First-principles data

formula  space group  case  theory  remark  activation energy for net-transport (not tracer) diffusion of Ti along the b axis at 300 °C [eV]  log₁₀(D$_{b}$ / cm² s⁻¹) for net Ti transport at 100 °C (non-tracer)  log₁₀(D$_{b}$ / cm² s⁻¹) for net Ti transport at 300 °C (non-tracer)  log₁₀(D$_{b}$ / cm² s⁻¹) for net Ti transport at 400 °C (non-tracer)  pre-exponential factor of the net-transport (non-tracer) diffusion coefficient of Ti along the b axis [cm²/s]  activation volume ΔV* of the net-transport diffusion coefficient of Ti along b (not the tracer coefficient) [atomic volumes]
titanium disilicide  Cmcm  stoichiometric composition  r2SCAN + transition-state theory with r2SCAN vibrations  this method missed its lab check on diffusion in compounds; leaves out a mechanism that could be faster; a lower path may exist  5.12  -67.0  -42.9  -36.2  100  1.78